half-Heusler MgAuSn, under 4.5 GPa by PBEsol => density of states within about 0.2 eV of the Fermi energy 0.326 states/eV per atom, ⟨vF⟩ 10.45 10⁵ m/s
Zn3S2Te [P3m1], -2% (0001) biaxial strain by HSEsol => calculated minimum direct energy gap 1.144 eV